Computed values

YSc3Hf2N6 (No. 12); r²SCAN; states at the Fermi level per eV per atom of its element (Y 4d): 0.22; states at the Fermi level per eV per atom of its element (Sc 3d): 0.30; states at the Fermi level per eV per atom of its element (Hf 5d): 0.33; states at the Fermi level per eV per atom of its element (N 2p): 0.061
Ni7Rh2Cu (No. 2); r²SCAN; states at the Fermi level per eV per atom of its element (Ni 3d): 0.92; states at the Fermi level per eV per atom of its element (Rh 4d): 0.76; states at the Fermi level per eV per atom of its element (Cu 3d): 0.22
BaPd2Ga2 (No. 139); r²SCAN; states at the Fermi level per eV per atom of its element (Ba 5d): 0.48; states at the Fermi level per eV per atom of its element (Pd 4d): 0.26; states at the Fermi level per eV per atom of its element (Ga 4s): 0.071; states at the Fermi level per eV per atom of its element (Ga 4p): 0.61
Zr5Sn3Si (No. 193); r²SCAN; states at the Fermi level per eV per atom of its element (Zr 4d): 0.77; states at the Fermi level per eV per atom of its element (Sn 5s): 0.009; states at the Fermi level per eV per atom of its element (Sn 5p): 0.12; states at the Fermi level per eV per atom of its element (Si 3p): 0.20
Au3In2Sb (No. 63); r²SCAN; states at the Fermi level per eV per atom of its element (Au 5d): 0.080; states at the Fermi level per eV per atom of its element (In 5s): 0.11; states at the Fermi level per eV per atom of its element (In 5p): 0.35; states at the Fermi level per eV per atom of its element (Sb 5s): 0.070; states at the Fermi level per eV per atom of its element (Sb 5p): 0.40
Ba4NdMn3O12 (No. 166); r²SCAN+U; states at the Fermi level per eV per atom of its element (Ba 5d): 0.062; states at the Fermi level per eV per atom of its element (Nd 5d): 0.074; states at the Fermi level per eV per atom of its element (Mn 3d): 0.72; states at the Fermi level per eV per atom of its element (O 2p): 0.75
Y4PtTe3 (No. 65); r²SCAN+rVV10; states at the Fermi level per eV per atom of its element (Y 4d): 0.81; states at the Fermi level per eV per atom of its element (Pt 5d): 0.088; states at the Fermi level per eV per atom of its element (Te 5s): 0.004; states at the Fermi level per eV per atom of its element (Te 5p): 0.089
1T-CrSe2; r²SCAN+rVV10; states at the Fermi level per eV per atom of its element (Cr 3d): 0.51; states at the Fermi level per eV per atom of its element (Se 4p): 0.46
Ba2Rh2Zn (No. 71); r²SCAN; states at the Fermi level per eV per atom of its element (Ba 5d): 0.30; states at the Fermi level per eV per atom of its element (Rh 4d): 0.29; states at the Fermi level per eV per atom of its element (Zn 3d): 0.012
Cu3Ag (No. 129); r²SCAN; states at the Fermi level per eV per atom of its element (Cu 3d): 0.099; states at the Fermi level per eV per atom of its element (Ag 4d): 0.043
Rb3Ag2NiCl8 (No. 164); r²SCAN+U+rVV10; states at the Fermi level per eV per atom of its element (Ag 4d): 0.34; states at the Fermi level per eV per atom of its element (Ni 3d): 0.15; states at the Fermi level per eV per atom of its element (Cl 3p): 0.20
Ti8V2Fe (C2/m); r²SCAN; states at the Fermi level per eV per atom of its element (Ti 3d): 0.61; states at the Fermi level per eV per atom of its element (V 3d): 0.47; states at the Fermi level per eV per atom of its element (Fe 3d): 0.38
Ca3Zn4In2 (No. 12); r²SCAN; states at the Fermi level per eV per atom of its element (Ca 3d): 0.43; states at the Fermi level per eV per atom of its element (Zn 3d): 0.007; states at the Fermi level per eV per atom of its element (In 5s): 0.019; states at the Fermi level per eV per atom of its element (In 5p): 0.57
SrPdZnGa (No. 160); r²SCAN; states at the Fermi level per eV per atom of its element (Sr 4d): 0.41; states at the Fermi level per eV per atom of its element (Pd 4d): 0.19; states at the Fermi level per eV per atom of its element (Zn 3d): 0.012; states at the Fermi level per eV per atom of its element (Ga 4s): 0.034; states at the Fermi level per eV per atom of its element (Ga 4p): 0.92
Y2Co2Ni15 (No. 166); r²SCAN; states at the Fermi level per eV per atom of its element (Y 4d): 0.29; states at the Fermi level per eV per atom of its element (Co 3d): 1.26; states at the Fermi level per eV per atom of its element (Ni 3d): 0.93
Zr2CuAuGa2 (No. 156); r²SCAN; states at the Fermi level per eV per atom of its element (Zr 4d): 0.59; states at the Fermi level per eV per atom of its element (Cu 3d): 0.088; states at the Fermi level per eV per atom of its element (Au 5d): 0.078; states at the Fermi level per eV per atom of its element (Ga 4s): 0.005; states at the Fermi level per eV per atom of its element (Ga 4p): 0.10
Y4InN3 (No. 194); r²SCAN; states at the Fermi level per eV per atom of its element (Y 4d): 0.33; states at the Fermi level per eV per atom of its element (In 5s): 0.044; states at the Fermi level per eV per atom of its element (In 5p): 0.32; states at the Fermi level per eV per atom of its element (N 2p): 0.025
Y3Mg3PtSi2 (No. 189); r²SCAN; states at the Fermi level per eV per atom of its element (Y 4d): 0.49; states at the Fermi level per eV per atom of its element (Pt 5d): 0.095; states at the Fermi level per eV per atom of its element (Si 3p): 0.18
Mn7Co (No. 229); r²SCAN; states at the Fermi level per eV per atom of its element (Mn 3d): 0.70; states at the Fermi level per eV per atom of its element (Co 3d): 0.39
Au2In3Sn (No. 160); r²SCAN; states at the Fermi level per eV per atom of its element (Au 5d): 0.077; states at the Fermi level per eV per atom of its element (In 5s): 0.10; states at the Fermi level per eV per atom of its element (In 5p): 0.31; states at the Fermi level per eV per atom of its element (Sn 5s): 0.085; states at the Fermi level per eV per atom of its element (Sn 5p): 0.40
Ba3Cu6Ga5 (No. 71); r²SCAN; states at the Fermi level per eV per atom of its element (Ba 5d): 0.63; states at the Fermi level per eV per atom of its element (Cu 3d): 0.14; states at the Fermi level per eV per atom of its element (Ga 4s): 0.044; states at the Fermi level per eV per atom of its element (Ga 4p): 0.79
Mn3Ru (No. 63); r²SCAN; states at the Fermi level per eV per atom of its element (Mn 3d): 0.40; states at the Fermi level per eV per atom of its element (Ru 4d): 0.62
CrRh3Ir6 (No. 11); r²SCAN; states at the Fermi level per eV per atom of its element (Cr 3d): 0.79; states at the Fermi level per eV per atom of its element (Rh 4d): 0.97; states at the Fermi level per eV per atom of its element (Ir 5d): 0.80
FeSi-type ZrSb; r²SCAN; states at the Fermi level per eV per atom of its element (Zr 4d): 0.69; states at the Fermi level per eV per atom of its element (Sb 5s): 0.014; states at the Fermi level per eV per atom of its element (Sb 5p): 0.13
EuRuB (No. 129); r²SCAN+rVV10; states at the Fermi level per eV per atom of its element (Eu 5d): 0.37; states at the Fermi level per eV per atom of its element (Eu 4f): 0.57; states at the Fermi level per eV per atom of its element (Ru 4d): 0.72; states at the Fermi level per eV per atom of its element (B 2p): 0.16
Ni6PtCu5 (No. 71); r²SCAN; states at the Fermi level per eV per atom of its element (Ni 3d): 1.17; states at the Fermi level per eV per atom of its element (Pt 5d): 0.60; states at the Fermi level per eV per atom of its element (Cu 3d): 0.23
LaCo2Zn (No. 166); r²SCAN; states at the Fermi level per eV per atom of its element (La 5d): 0.80; states at the Fermi level per eV per atom of its element (La 4f): 0.083; states at the Fermi level per eV per atom of its element (Co 3d): 0.45; states at the Fermi level per eV per atom of its element (Zn 3d): 0.014
SrLaMg2Ru (No. 123); r²SCAN; states at the Fermi level per eV per atom of its element (Sr 4d): 0.77; states at the Fermi level per eV per atom of its element (La 5d): 0.86; states at the Fermi level per eV per atom of its element (La 4f): 0.16; states at the Fermi level per eV per atom of its element (Ru 4d): 0.58
Y2Cu3Si (Pmm2); r²SCAN; states at the Fermi level per eV per atom of its element (Y 4d): 0.87; states at the Fermi level per eV per atom of its element (Cu 3d): 0.099; states at the Fermi level per eV per atom of its element (Si 3p): 0.49
Cu6ZnGe (P-6m2); r²SCAN; states at the Fermi level per eV per atom of its element (Cu 3d): 0.098; states at the Fermi level per eV per atom of its element (Zn 3d): 0.006; states at the Fermi level per eV per atom of its element (Ge 4s): 0.087; states at the Fermi level per eV per atom of its element (Ge 4p): 0.37
LaAgZn3 (P63/mmc); r²SCAN; states at the Fermi level per eV per atom of its element (La 5d): 1.28; states at the Fermi level per eV per atom of its element (La 4f): 0.12; states at the Fermi level per eV per atom of its element (Ag 4d): 0.054; states at the Fermi level per eV per atom of its element (Zn 3d): 0.008
Sc2SbS (No. 160); r²SCAN; states at the Fermi level per eV per atom of its element (Sc 3d): 0.92; states at the Fermi level per eV per atom of its element (Sb 5s): 0.006; states at the Fermi level per eV per atom of its element (Sb 5p): 0.15; states at the Fermi level per eV per atom of its element (S 3p): 0.041